Co4CuNi [F-43m, No. 216], same cell size and shape as TiNiCo4; DFT (r2SCAN) (remark: without LO-TO splitting); ω_max(Γ) 429 1/cm
O5PbTi2 [Pmmn, No. 59]; DFT (PBEsol) (remark: without LO-TO splitting); ω_max(Γ) 858 1/cm
CSe2 [R-3c]; r2SCAN+D3(BJ) (remark: without LO-TO splitting); ω_max(Γ) 1338 1/cm
Br2GeI [C2/m, No. 12]; optB88-vdW (remark: without LO-TO splitting); ω_max(Γ) 290 1/cm
Cl2Cs2F4Se [I4/m, No. 87]; DFT (PBEsol) (remark: without LO-TO splitting); ω_max(Γ) 487 1/cm
PtW2 [I4/mcm, No. 140], same cell size and shape as W2Co; DFT (PBEsol) (remark: without LO-TO splitting); ω_max(Γ) 393 1/cm
BiIrTi6 [Pm-3, No. 200]; HISS (remark: without LO-TO splitting); ω_max(Γ) 362 1/cm
Ag2CdGeS2Se2 [Fmm2]; WC (remark: without LO-TO splitting); ω_max(Γ) 343 1/cm
CoNiZn2 [P4/mmm, No. 123]; SOGGA (remark: without LO-TO splitting); ω_max(Γ) 298 1/cm
Na2CdSiSeTe3 [Cm]; SevenNet-l3i5 (machine-learned potential) (remark: without LO-TO splitting); ω_max(Γ) 369 1/cm
AgGe2Zr [P4/nmm, No. 129]; DFT (PBEsol) (remark: without LO-TO splitting); ω_max(Γ) 227 1/cm
BaCdCu2Zn [I-4m2]; hybrid DFT (HSE06) (remark: without LO-TO splitting); ω_max(Γ) 143 1/cm
InMgPdRu [F-43m, No. 216], (111) plane strained biaxially by -2.4%; DFT (PBEsol) (remark: without LO-TO splitting); ω_max(Γ) 308 1/cm
NiAs-type IrSn [P63/mmc], +1% biaxial strain in the (11-20) plane; DFT (PBEsol) (remark: without LO-TO splitting); ω_max(Γ) 174 1/cm
NbRh2Al3 [P4/mmm], -2% biaxial strain in the (001) plane; DFT (PBEsol) (remark: without LO-TO splitting); ω_max(Γ) 396 1/cm
CCa2F2N2 [P-3m1, No. 164]; PET-MAD-S 1.6 (machine-learned potential) (remark: without LO-TO splitting); ω_max(Γ) 2064 1/cm
ottemannite (S3Sn2), uniaxial ε_[010] = +1.5%, ε_⊥ = 0; hybrid DFT (HSE06) (remark: without LO-TO splitting); ω_max(Γ) 325 1/cm
Ag2NaInI4 [P2/m]; DFT (PBEsol) (remark: without LO-TO splitting); ω_max(Γ) 124 1/cm
TaPt [Pmma], +2% uniaxial strain along [001]; DFT (PBEsol) (remark: without LO-TO splitting); ω_max(Γ) 183 1/cm
AcAs4K2LaLi4 [C2/m, No. 12]; DFT (PBEsol) (remark: without LO-TO splitting); ω_max(Γ) 388 1/cm
As2Se3 [C2/m, No. 12], under uniaxial strain of -0.5% in the [010] direction; HSE06+D3(BJ) (remark: without LO-TO splitting); ω_max(Γ) 264 1/cm
AgI6InNaY [R3, No. 146], (0001) plane strained biaxially by +2%; PET-MAD-S 1.6 (machine-learned potential) (remark: without LO-TO splitting); ω_max(Γ) 154 1/cm
GaSTi2 [R3m, No. 160]; DFT (PBEsol) (remark: without LO-TO splitting); ω_max(Γ) 423 1/cm
Li2O4U [I4/mmm, No. 139]; r2SCAN+D3(BJ) (remark: without LO-TO splitting); ω_max(Γ) 781 1/cm